Computed values

When Y5Sc3As8 [R-3m] is calculated with optPBE-vdW, the calculated bandgap energy is 0.00 eV. We ran r2SCAN meta-GGA on the (110) face of ScHfZn2 [P4/mmm] (4.6 Å slab) and found that its average nearest-neighbor distance is 2.757 Å, its slab thickness between the outermost nuclei is 2.929 Å and its minimum interatomic distance is 2.740 Å. We ran AM05 on the point defect Sn_Si (q = 0) (next to 4 Ge) in SnSi7C2Ge6 [Imm2] (supercell size: 32 atoms, reference: pure elements) (remark: doubtful: it includes the strain energy of another functional's geometry) and found that its defect formation enthalpy ΔH_f is 1.23 eV. We ran vdW-DF2 on 1T-TaS2 [P-3m1] and found that its density of states within about 0.4 eV of the Fermi energy is 0.565 states/eV per atom. When the point defect B_C (site 1 of 2) in Ti8C4N3O [R-3m] (1-in-8 replacement) is calculated with HSE06 hybrid DFT, the ΔE_sub is 1.13 eV. When the (010) face of ordered Ba0.5Ca1.5Ge [Pmc21] (9.0 Å slab) is calculated with PET-OMAD-S (machine-learned potential), the surface energy γ is 0.60 J/m². When the point defect V_Zr (q = 0) (next to 12 Zr) in YZr11 [P6/mmm] (36-site supercell) is calculated with DFT (PBEsol), the density of states within about 0.4 eV of the Fermi energy is 1.275 states/eV per atom. When a sheet of MgPbBr4 [P2/m] (2 layers) is calculated with TASK (remark: doubtful), the electron effective mass m* is 1.17 m_e.